vdW-DF3-opt1 run on Rh2AgZn3 in Cmmm, orthorhombic, neutral V_Zn center (14-fold site), 24-atom cell finished: density of states within about 0.4 eV of the Fermi energy = 0.360 states/eV per atom
DFT-PBEsol run on Mg4Pd3Au in R-3m, rhombohedral finished: density of states within about 0.4 eV of the Fermi energy = 0.354 states/eV per atom
mBEEF run on ScTiO in P4/nmm, tetragonal finished: density of states within about 0.4 eV of the Fermi energy = 0.785 states/eV per atom
DFT (LDA) run on Hf3Si2 in P4/mbm, tetragonal, Pd_Si center, 4.17% Pd finished: density of states within about 0.4 eV of the Fermi energy = 0.692 states/eV per atom